Calculated properties

| Compound | Symmetry | Method | Result |
|---|---|---|---|
| In2 S3 | No. 9 | r2SCAN+rVV10 | electron effective mass m_n* (density of states) 0.22 m0; N_C (300 K) 2.6e+18 cm^-3; energy distance from the lowest conduction band to the next 1.14 eV; hole mass 1.2 m0; hole DOS mass m_dh 2.0 m0; effective valence band density of states (300 K) 7.3e+19 cm^-3 |
| KCuHgS2 | P2/c | r2SCAN+rVV10 | nearest-neighbour Cu–S distance 2.12 Å; nearest-neighbour Hg–S distance 2.62 Å; nearest-neighbour K–S distance 3.18 Å |
| K3 Mn1 O8 Tl3 | No. 166 | r2SCAN | electron effective mass in the ab plane 0.37 m0; effective electron mass in the c direction 0.74 m0 |
| Cs1 Mn3 O6 | No. 5 | r2SCAN+U | VB1–VB2 splitting in the spin channel of the VBM 1.54 eV |